Sc2InN3 [Pmmn], (100) surface, 9.6 Å film
functional: HSE06
calculated minimum direct energy gap: 0.991 eV